Computed values

Task: estimate the rev-vdW-DF2//r2SCAN+rVV10 result for the reaction Hf(NEtMe)4 → C12H31HfN4* + H* (by C-H scission, on the surface's metal atoms; Hf(NEtMe)4 = tetrakis(ethylmethylamido)hafnium) on bare TiN(100) (1.16 nm² cell) (remark: not checked against measurements).
Answer: final-state energy with products adsorbed, relative to reactants at infinite separation -1.71 eV

Q: What does RPBE//rev-vdW-DF2 give for the bond scission of adsorbed COH that gives CO* and H* on molybdenum (321) (remark: not checked against measurements)?
A: The energy change of the surface reaction, each species adsorbed on its own is -1.24 eV.

Task: estimate the rev-vdW-DF2//r2SCAN+rVV10 result for the reaction N-H* + Ru(C6H6)(chd) → N-Ru(C6H6)(chd·H)* (Ru(C6H6)(chd) = (benzene)(1,3-cyclohexadiene)ruthenium) at a full inhibitor layer of acetylacetone (enol) (bound by Hacac + NH2* → C5H7O2* + NH3; 3.4 per nm²), less one molecule per cell, on a-Si3N4 slab terminated by NH2 (4.3 nm⁻²) and NH (4.3 nm⁻²) (cell footprint 1.16 nm²) (remark: not checked against measurements; a spectator ligand has slipped on or left its metal; its edge-sharing tetrahedra may be unusually reactive; one patch of a glass that a learned potential made; the slab has a lower form).
Answer: final-state energy with products adsorbed, relative to reactants at infinite separation 1.42 eV

Q: What does optB88-vdW//rev-vdW-DF2 give for the reaction cyclo[CCCH2CHCCCHCH2]* → CCHCH2CCCH2CHC* on Ir(211) (remark: not checked against measurements)?
A: The energy change of the surface reaction, each species adsorbed on its own is -0.14 eV.

Q: What does r2SCAN+rVV10//rev-vdW-DF2 give for CH2C(O)CHC(CH)O* + O* → CH2C(O)CHC(C)O* + OH* on Ru(10-11) (remark: not checked against measurements)?
A: The energy change of the surface reaction, each species adsorbed on its own is 0.08 eV.

Task: estimate the optB88-vdW//r2SCAN+rVV10 result for the reaction Ru(tmm)(CO)3 → Ru(tmm)(CO)2* + CO (Ru(tmm)(CO)3 = tricarbonyl(trimethylenemethane)ruthenium) at a full inhibitor layer of HCOOH (bound by HCOOH + OH* → CHO2* + H2O; 1.4 per nm²), less one molecule per cell, on SiOCH, modeled as methylated amorphous SiO2 with 2.8 Si-CH3 and 1.4 OH per nm² (cell footprint 1.45 nm²) (remark: not checked against measurements; one patch of a glass that a learned potential made; the slab may have a lower form).
Answer: final-state energy with products adsorbed, relative to reactants at infinite separation 0.70 eV and net reaction energy with reactants and products at infinite separation 1.02 eV

Task: estimate the HSE06-D3(BJ)//r2SCAN+rVV10 result for the reaction Al(CH3)3(g) → Al(CH3)2* + CH3* (dissociative adsorption; Al(CH3)2 goes to the N atom and CH3 to the Ga atom) at two bonded surface atoms (bare Ga and bare N) on unpassivated clean GaN(10-10) surface (cell cross-section 1.32 nm² parallel to the surface) (remark: not checked against measurements).
Answer: reaction energy from separated reactants to product -3.05 eV

Q: What does rev-vdW-DF2//r2SCAN+rVV10 give for the reaction SiCl4 → SiCl3* + Cl* on clean p(2×2)-reconstructed Si0.5Ge0.5(100) surface with asymmetric dimers (cell footprint 1.22 nm²) (remark: not checked against measurements; one random arrangement of the alloy)?
A: The final-state energy with products adsorbed, relative to reactants at infinite separation is -1.75 eV.